First-principles data

- α-cristobalite SiO2(101) with 4.9 single silanols per nm², O atom (in Cl3H2HfO3Sn; bonded to Sn and Hf; accepting an H bond from O) of the adsorbed product of the step Sn-O-H* + HfCl4 → Sn-O-HfCl3* + HCl (earlier: SnCl4 binds at O-H and loses Cl as HCl, then H2O replaces the grafted group's Cl with OH, releasing HCl (three times)), coverage 0.61 per nm²: HSE06 ΔSCF on r2SCAN+rVV10 geometries (remark: not checked against measurements; the product may have lower forms) O 1s binding energy shift relative to O bonded to 2 H in gas-phase H2O -3.15 eV
- amorphous InGaZnO4, O atom (of a hydroxyl; neighbours Zn at 1.96 Å (which has 4 O), Ga at 2.01 Å (4 O); H at 0.980 Å; 0.98 Å from the defect) at interstitial H (charge -1; as a hydroxyl; nearest metals Ga at 2.6 Å, Zn at 2.6 Å, Zn at 2.7 Å, In at 3.0 Å and Ga at 3.2 Å): r2SCAN ΔSCF (remark: a learned potential made the glass; it may ionize in a larger cell; metals trap two of the electrons, and in HSE06 such forms are almost never as stable as charge +1; includes a lasting rearrangement of the glass; without the cell's charged background, about 0.2 eV higher per unit of positive charge) O 1s core-level binding energy shift relative to the O average in the defect-free film 0.43 eV
- ordered Hf0.5Zr0.5O2 (Pc, no. 7), Rh atom occupying a Hf lattice site, polar orthorhombic phase, Hf and Zr in alternate (001) planes, charge -1, atom: O with 1 Hf at 2.02 Å and 2 Zr at 2.02 to 2.14 Å, 2.9 Å from the defect: r2SCAN ΔSCF (remark: such values missed their lab check) O 1s BE shift referenced to the same crystallographic site in the pristine host -0.68 eV, O 1s core-level binding energy shift relative to the average over O sites in the perfect crystal -0.45 eV, initial-state contribution to the O 1s core-level shift relative to the same site in the perfect crystal -0.66 eV, screening contribution to the O 1s binding-energy shift with respect to the corresponding site in the pristine crystal -0.02 eV
- SiO2/Si(001) interface at a compressive biaxial strain of 1.5%, O atom (bonded to 2 Si at 1.63 to 1.65 Å with an angle of 132°; 3.3 Å from the defect's centre; 1.8 Å into the amorphous SiO2 from the interface) at an O vacancy (charge 0; 0.4 Å into the Si from the interface) in a stack: r2SCAN ΔSCF on HSE06 geometries (remark: atoms' shifts narrowly missed their lab check; one small model of the interface) XPS binding-energy shift of O 1s from the same atom's defect-free value 0.04 eV
- amorphous In-Ga-Zn oxide (In:Ga:Zn = 2:1:1), hydroxyl's O at interstitial H (charge -1; with two electrons trapped on metals): LAK ΔSCF on r2SCAN geometries (remark: a learned potential made the glass; without the cell's charged background, about 0.2 eV higher per unit of positive charge; most sites may ionize in a larger cell; some sites aren't minima in HSE06; most sites include a lasting rearrangement of the glass; most sites are probably less stable than at charge +1) O 1s core-level shift (CLS) averaged over the 3 sites with 1 In, 1 Ga and 1 Zn as bonded neighbours, referenced to the mean O binding energy in the defect-free film 2.11 eV, mean core-level binding-energy shift ΔEB of O 1s (3 sites bonded to 1 In and 2 Zn, zero at the O average of the defect-free film) 0.93 eV
- Al2O3 on SiO2 (both amorphous), O atom (bonded to 3 Al at 1.74 to 1.92 Å; 1.0 Å into the amorphous Al2O3 from the interface) in a stack: r2SCAN ΔSCF on HSE06 geometries (remark: atoms' shifts narrowly missed their lab check; one small model of the interface) ΔEB(O 1s) referenced to the average line position inside the a-Al2O3 layer -0.21 eV
- HfO2/SiO2 (both amorphous) between (001)-oriented TiN electrodes with O added at an areal density of 1.7 nm⁻², O atom (bonded to 3 Hf at 2.06 to 2.15 Å; 3.6 Å from the defect's centre; 4.5 Å into the amorphous HfO2 from the electrode's outer plane) at Ti on Hf's site (2.1 Å into the amorphous HfO2 from the electrode's outer plane) in a stack: PBEsol ΔSCF on r2SCAN geometries (remark: atoms' shifts narrowly missed their lab check; one small model of the interface; includes a wider rearrangement of the stack) XPS binding-energy shift of O 1s from the same atom's defect-free value 0.38 eV, initial-state contribution to the O 1s core-level shift relative to the same atom without the defect 0.36 eV, final-state contribution to the O 1s core-level shift relative to the same atom without the defect 0.02 eV
- amorphous HfO2 on monolayer WSe2, O atom (bonded to 2 Hf at 1.93 to 1.96 Å with an angle of 111°; 1.8 Å into the amorphous HfO2 from the interface) in a stack: r2SCAN ΔSCF on HSE06+D3(BJ) geometries (remark: atoms' shifts narrowly missed their lab check; one small model of the interface) ΔEB(O 1s) referenced to the average line position inside the a-HfO2 layer -0.86 eV